Computed values

TeSe2 (space group #12), +2% [001] uniaxial strain, lateral dimensions fixed
functional: r2SCAN+D3(BJ)
remark: without LO-TO splitting
ω_max(Γ): 222 cm⁻¹

Ba2Cu (space group #139), in the Ba2Ag lattice
functional: DFT-r2SCAN
remark: without LO-TO splitting
ω_max(Γ): 92 cm⁻¹

Sr5Sb2OTe (space group P4/mmm), on the lattice of Ba5Sb2OTe
functional: DFT-r2SCAN
remark: without LO-TO splitting
ω_max(Γ): 230 cm⁻¹

BeZn3S4 (space group #215), uniaxially strained by +1.6% along [001]
functional: r2SCAN+D3(BJ)
remark: without LO-TO splitting
ω_max(Γ): 501 cm⁻¹

TiPt2Ag (space group I4/mmm)
functional: DFT-r2SCAN
remark: without LO-TO splitting
ω_max(Γ): 225 cm⁻¹

ordered Ta2Si0.75Ge0.25 (space group #89)
functional: MACE-MPA-0 (machine-learned potential)
remark: without LO-TO splitting
ω_max(Γ): 379 cm⁻¹

AsTeS2 (space group #1)
functional: rVV10
remark: without LO-TO splitting
ω_max(Γ): 334 cm⁻¹

Cu2SnCl6 (space group R3)
functional: rVV10
remark: without LO-TO splitting
ω_max(Γ): 271 cm⁻¹

beta-gold monoselenide, uniaxially strained by +0.5% along [001]
functional: r2SCAN+D3(BJ)
remark: without LO-TO splitting
ω_max(Γ): 228 cm⁻¹

calcium telluride (space group #59)
functional: DFT-PBEsol
remark: without LO-TO splitting
ω_max(Γ): 226 cm⁻¹

BePb2SSe2 (space group #164)
functional: PET-OMAD-S (machine-learned potential)
remark: without LO-TO splitting
ω_max(Γ): 336 cm⁻¹

lithium thiogallate (space group #122)
functional: DFT-r2SCAN
remark: without LO-TO splitting
ω_max(Γ): 380 cm⁻¹